{"formula": "monoclinic hafnium(IV) oxide", "case": "(F_O–Zr_Hf) defect complex, charge 0, spin 1/2, on the O site with 3 Hf at a mean 2.08 Å, about C1 symmetry, nucleus: Hf with 7 O at 2.06 to 2.24 Å, 3.36 Å from the atom with the most spin", "xc": "PBEsol on HSE06 geometries", "remark": "hardly checked against measurements for such a metal; the isotropic part lacks core polarization", "¹⁷⁷Hf Fermi contact hyperfine interaction [MHz]": -5.34, "¹⁷⁷Hf anisotropic hyperfine parameter b (A∥ = a + 2b) [MHz]": 2.72}